FeRh5Ga4 (P4/mmm) by r2SCAN -> largest spin magnetic moment in an atom-centered sphere 3.40 μ_B
Mn3B7O13F (R3c) by r²SCAN+U -> largest spin magnetic moment in an atom-centered sphere 4.23 μ_B, avg. spin splitting (VBM − 1 eV to VBM) 0.011 eV, splitting between spin-up and spin-down bands averaged over the bottom 1 eV of empty states 0.010 eV, altermagnetic stabilisation energy, min E$_{other}$ − min E$_{AM}$ 0.3 meV per magnetic atom
monoclinic NaFeTiS$_3$ (P2$_1$/m) by r2SCAN -> largest spin magnetic moment in an atom-centered sphere 2.80 μ_B
triclinic MnPO$_3$F·2H$_2$O (P$\bar{1}$) by r²SCAN+U+rVV10 -> largest spin magnetic moment in an atom-centered sphere 4.28 μ_B
rhombohedral BaMn$_3$(CO$_3$)$_4$ (R32) by r²SCAN+U -> largest spin magnetic moment in an atom-centered sphere 4.24 μ_B
monoclinic Cs$_2$Ag$_2$MnCl$_6$ (C2/m) by r²SCAN+U+rVV10 -> largest spin magnetic moment in an atom-centered sphere 4.47 μ_B
tetragonal Mo$_2$Pd$_9$Zn (P4/mmm) by r2SCAN -> largest spin magnetic moment in an atom-centered sphere 1.06 μ_B
tetragonal Hf$_2$MoCo (P4/mmm) by r2SCAN -> largest spin magnetic moment in an atom-centered sphere 1.28 μ_B
monoclinic BaCuF$_5$ (C2/m) by r2SCAN -> largest spin magnetic moment in an atom-centered sphere 1.15 μ_B
monoclinic K$_4$NpPu$_3$O$_{12}$ (C2/m) by r²SCAN+U -> largest spin magnetic moment in an atom-centered sphere 3.45 μ_B
Y2Co2Cu (Immm) by r2SCAN -> largest spin magnetic moment in an atom-centered sphere 1.46 μ_B
tetragonal LaCoRhP$_2$ (I$\bar{4}$m2) by r2SCAN -> largest spin magnetic moment in an atom-centered sphere 1.25 μ_B
tetragonal Sc$_4$Mn$_4$Si$_7$ (I4/mmm) by r2SCAN -> largest spin magnetic moment in an atom-centered sphere 2.35 μ_B, altermagnetic stabilisation energy, min E$_{other}$ − min E$_{AM}$ -70 meV per magnetic atom
monoclinic Sr$_6$NiRu$_2$O$_{12}$ (C2/m) by r²SCAN+U -> largest spin magnetic moment in an atom-centered sphere 1.68 μ_B
orthorhombic CeYTe$_3$ (Cmcm) by r²SCAN+rVV10 -> largest spin magnetic moment in an atom-centered sphere 1.03 μ_B
orthorhombic Y$_3$CuZn (Cmcm) by r2SCAN -> largest spin magnetic moment in an atom-centered sphere 0.20 μ_B
monoclinic KNpGeO$_5$ (C2/c) by r²SCAN+U -> largest spin magnetic moment in an atom-centered sphere 1.82 μ_B, altermagnetic stabilisation energy, min E$_{other}$ − min E$_{AM}$ -0.3 meV per magnetic atom
triclinic RaFe$_2$I$_8$ (P$\bar{1}$) by r²SCAN+U+rVV10 -> largest spin magnetic moment in an atom-centered sphere 3.83 μ_B
triclinic MgCrSF$_5$ (P$\bar{1}$) by r²SCAN+U -> largest spin magnetic moment in an atom-centered sphere 2.41 μ_B
cubic VFeRhGa (F$\bar{4}$3m) by r2SCAN -> largest spin magnetic moment in an atom-centered sphere 2.33 μ_B
Ti3CrGa2C2 (P3m1) by r2SCAN -> largest spin magnetic moment in an atom-centered sphere 1.61 μ_B
rhombohedral Cm$_6$TeO$_{12}$ (R$\bar{3}$) by r2SCAN -> largest spin magnetic moment in an atom-centered sphere 6.30 μ_B
RbOsCl6 (R-3m) by r²SCAN+rVV10 -> largest spin magnetic moment in an atom-centered sphere 1.60 μ_B
orthorhombic Ca$_2$LaFe$_3$O$_8$ (Pmc2$_1$) by r²SCAN+U -> largest spin magnetic moment in an atom-centered sphere 3.87 μ_B, altermagnetic stabilisation energy, min E$_{other}$ − min E$_{AM}$ -23 meV per magnetic atom